{"formula": "Li2InGaSe4", "sg": "I-42m", "xc": "optB88-vdW", "electron effective mass [m_e]": 0.13}